First-principles data

Crystal & Symmetry & System & Functional & Remark & Result \\
\hline
Sb3Zr5 & P63/mcm & neutral vacant Zr site (Va(Zr)) (5-fold site), 32-atom cell, Zr-rich & r2SCAN-L & doubtful: it includes the strain energy of another functional's geometry & defect formation energy 0.83 eV \\
PdZrAs2 & - & (100) film, about 8 Å thick (on the ordered crystal's own axes) & DFT-r2SCAN & - & density of states within about 0.2 eV of the Fermi level 0.564 states/eV per atom \\
Ga3RhSi2Y3 & P-62m & (10-10) surface plane, 17.7 Å film & DFT-r2SCAN & - & surface energy 1.22 J/m² \\
V6Mo & - & (100) film, about 9 Å thick ({332} on the underlying cubic axes), with Ta for the outermost V & DFT-r2SCAN & - & work function 3.69 eV \\
RuSnTiV & F-43m & (110) surface plane, 11.1 Å film & DFT-PBEsol & - & net moment 0.69 μB per atom \\
mercury chromium selenide & I41/amd & Ag substituting for Hg (Ag(Hg)), 1 in 4 & DFT-PBEsol & - & density of states within about 0.4 eV of the Fermi level 0.273 states/eV per atom; spin polarisation near the Fermi level 72.45 %; net spin moment of the cell 23.03 μB; largest spin moment on one atom 2.880 μB \\
cadmium silicon arsenide & P-4m2 & Al substituting for Si (Al(Si)), 1 in 8 & DFT-HSE06 & - & density of states within about 0.4 eV of the Fermi level 0.234 states/eV per atom \\
ZnO & Pbca & (001) surface, 8.4 Å film & vdW-DF2 & doubtful: it includes the strain energy of another functional's geometry & surface energy 1.22 J/m² \\
As2Ge2Te5 & P-3m1 & Cr substituting for Ge (Cr(Ge)), 1 in 8 & Hartree-Fock & - & net spin moment of the cell 4 μB; largest spin moment on one atom 3.782 μB \\
As2GeTe4 & R-3m & Sb substituting for As (Sb(As)), 1 in 8 & DFT (LDA) & doubtful: it includes the strain energy of another functional's geometry & substitution energy -0.12 eV \\
AlCa2GaIr2 & C2/c & (001) surface plane, 8.3 Å film & r2SCAN+D3(BJ)+SOC & doubtful: it includes the strain energy of another functional's geometry & surface energy 1.46 J/m² \\
FePd4 & I4/m & - & MACE-MPA-0 (machine-learned potential) & - & shear modulus (Hill average) 58.43 GPa; Young's modulus (Hill average) 156.9 GPa; elastic constant C11 226.3 GPa; elastic constant C12 119.7 GPa; elastic constant C13 151.0 GPa; elastic constant C33 203.0 GPa \\
zinc hexafluorotitanate & Fm-3m & - & DFT-r2SCAN & - & lattice constant a 7.766 Å \\
At2Pb & R-3m & - & TASK & - & hole mass (harmonic mean over directions) 0.656 m_e \\
Au3S2Se2Ta & Cmm2 & - & DFT-PBEsol & doubtful & mean electronic relative permittivity 8.080; long-wavelength refractive index (mean over directions) 2.843 \\
PdPtSn4 & P4/mmm & Cu substituting for Pt (Cu(Pt)), 1 in 4 & DFT-HSE06 & - & substitution energy 1.70 eV \\